Computed values

[RPBE] a 2-atom Au cluster on bare θ-TaN(0001), ending in Ta, unreacted with the surface (remark: the same calculation in r2SCAN+rVV10 missed its lab check; the heaped form may be barely stable, or a saddle): energy of the heaped or upright form less the flat-lying form = 1.93 eV
[PBEsol] polar orthorhombic (Pca21) ZrO2 with Y on 6.25% of the cation sites and Ta on 6.25% of the cation sites, (001) film at +2% biaxial strain, one quasi-random Zr28Y2Ta2O64 cell, uniform polarization reversal with oxygen crossing the cation planes, through Pbcm (remark: not checked against measurements): switching barrier = 140.6 meV per formula unit, energy of the reversed state relative to the start, with the dopants left in place = -0.5 meV per formula unit, spontaneous polarization (half the charge switched along c) = 70.2 μC/cm²
[r²SCAN-D4//ωB97X-D3(BJ)] gas-phase oxidative addition of N2H4 to Pt(CH3)2 to form Pt(CH3)2(NH2)2 (remark: the same calculation in ωB97M-V missed its lab check on transition metals' reaction enthalpies): reaction enthalpy at 298 K = -143.8 kJ/mol
[r²SCAN+rVV10 on rev-vdW-DF2 geometries] bare Mo(110), ordered monolayer of the carboxylic acid C7H6O2 (R-COOH → RCOO* + ½ H2, R = phenyl), 4.09 molecules per nm², 2 per cell (remark: not checked against measurements; a carboxylate has bent over, and binds through its carbon too): reaction energy per molecule (from the uncoated surface and the gas, negative if favourable) = -2.75 eV
[harmonic transition-state theory on rev-vdW-DF2] loss of one O atom from adsorbed CH3CO to the Ni/Si-terminated NiSi(111) surface, leaving CH3C* and O* (remark: this method missed its lab check on barriers): log10 of the forward rate constant in s⁻¹ (200 °C) = 7.1, log10 of the forward rate constant in s⁻¹ (300 °C) = 8.1, log10 of the forward rate constant in s⁻¹ (400 °C) = 8.9, log10 of the backward rate constant in s⁻¹ (300 °C, per site at unit coverages) = 0.9
[PBEsol ΔSCF on r²SCAN+rVV10 geometries] amorphous Si3N4 with NH2 and NH surface densities of 4.3 and 4.3 nm⁻², respectively, C atom (in C9H10O2Ru; bonded to H, 2 C and Ru; one of 5 alike) of reacted RuCpEt(CO)2 (inserted into a surface Si-N bond), surface coverage 0.86 nm⁻² (remark: its lab check passed, but had no case like this; one small patch, and a learned potential made the glass; the surface is metastable, as it has a lower form; other products may be lower): core-level C 1s binding energy (from the vacuum level of the adsorbate-free surface, calibrated to one measured line) = 288.65 eV
[HSE06] hydrogen interstitial (H_i) in a-In-Ga-Zn-O with In:Ga:Zn = 5:1:6, 162-atom model no. 6, EF = E_CBM, chemical potential from ½H2 (remark: a learned potential made the glass; the activation energy is too high, to judge by measurements): lowest formation energy plus long-range migration barrier (charge +1) = 0.17 eV
[PBE0-D3(BJ)//ωB97X-D3(BJ)] the gas-phase dissociative ionization e⁻ + Mg(SH) → Mg⁺ + SH + 2 e⁻ (remark: not checked against measurements): thermochemical threshold energy at 0 K = 9.66 eV
[DD-r²SCAN] CaF2 (space group Fm-3m), interstitial H, in its lowest form at each charge (remark: not checked against measurements): relaxation volume (charge -1, Fermi level at the valence band top) = 8.0 Å³, relaxation volume (charge -1, Fermi level at the conduction band bottom) = -3.4 Å³, slope of the formation energy with tensile biaxial strain in the (001) plane (charge -1, Fermi level at the valence band top) = -68 meV/%, slope of the formation energy with tensile strain under uniaxial stress along [110] (charge -1, Fermi level at the valence band top) = -19 meV/%
[PBEsol ΔSCF on r²SCAN+rVV10 geometries] Si(111), with one CH3 on each top Si atom, O atom (in H2O, which has no bond to the surface; bonded to 2 H) of reacted H2O2 (split into H2O (with no bond to the surface) and O (on Si)), coverage 0.87 per nm² (remark: other products may be lower; less sure, as electrons probably drifted into a level that the hole pulls down): core-level O 1s binding energy (from the vacuum level of the adsorbate-free surface, calibrated to one measured line) = 537.88 eV
[r²SCAN+rVV10] wurtzite GaN containing 8.33 at.% gadolinium relative to total cations, cell relaxed to zero stress, single Ga44Gd4N48 SQS, all units switched together via the layered hexagonal phase (remark: 4f levels left out): volume per cation site (at the transition state) = 23.23 Å³, c/a ratio (at the transition state) = 1.406, theoretical band gap (at the transition state) = 1.72 eV
[ωB97X-D3(BJ)] gaseous CClBrI⁺, singlet, cation of: bromochloroiodomethyl radical: zero-point energy = 0.193 eV